Computed values

Task: estimate the PBE+D3(BJ) result for tetragonal SnCdBa2H8 (space group P4mm, No. 99) (-3% biaxial strain in the (001) plane).
Answer: lattice constant a 4.018 Å, lattice constant c 10.51 Å, density 5.029 g/cm³, mean distance to the nearest neighbour 2.186 Å, shortest distance from Ba to its first shell of neighbours 2.543 Å and longest distance from Ba to its first shell of neighbours 3.018 Å

Task: estimate the DFT-PBE result for calcite calcium carbonate (space group R-3c, No. 167).
Answer: theoretical band gap 5.13 eV

Q: What does SevenNet-l3i5 (machine-learned potential) give for Fe3IrPtNi (space group P4mm) (remark: not the ground state)?
A: The elastic constant C11 is 194.0 GPa, the elastic constant C12 is 283.6 GPa, the elastic constant C13 is 126.8 GPa, the elastic constant C33 is 262.5 GPa and the elastic constant C44 is 109.8 GPa.

Task: estimate the SevenNet-0 (machine-learned potential) result for tetragonal Zn4GeSiO8 (space group I-4, No. 82).
Answer: volume 12.2 Å³ per atom

Task: estimate the HSE06@PBE result for orthorhombic Y3GeN3O2 (space group Fmm2, No. 42) (+0.75% biaxial strain in the (001) plane).
Answer: theoretical smallest direct gap 3.761 eV

Q: What does DFT (LDA) give for orthorhombic Zr2ScKO6 (space group Amm2, No. 38) (remark: doubtful: it includes the strain energy of another functional's geometry)?
A: The energy of formation is -3.38 eV per atom.

Task: estimate the rev-vdW-DF2 result for hexagonal AlB7As8 (space group P-6m2, No. 187) (remark: doubtful: it includes the strain energy of another functional's geometry).
Answer: energy of formation 0.62 eV per atom

Q: What does DFT-r2SCAN give for tetragonal GaBSb2 (space group P-4m2, No. 115) (remark: without LO-TO splitting)?
A: The top optical phonon is 527 cm⁻¹.